Computed values

Cu (Fm-3m), P adatom on the (100) surface, (9 -1 1) vicinal without reconstruction, 11.4 Å wide terraces separated by steps running along [011], step-bound P with bonds to 2 edge Cu and 2 terrace Cu, P–P spacing 7.6 Å along the step by r²SCAN+rVV10 on rescaled PBEsol geometries (remark: not checked against measurements) => energy relative to its best terrace site 0.03 eV